Crystal & Case & Method & Remark & max. recoil energy (target Mg atoms) [eV] & max. recoil energy (target O atoms) [eV] \\
\hline
adsorbate-free MgO(100) & one impact of a neutral 35 eV Ar atom, incident along the normal, on a line that passes 1.09 Å from O at the top and 1.11 Å from Mg at the top, slab at 0 K & r2SCAN molecular dynamics & the total energy wasn't well conserved; one trajectory, not a mean & 9.16 & 6.39 \\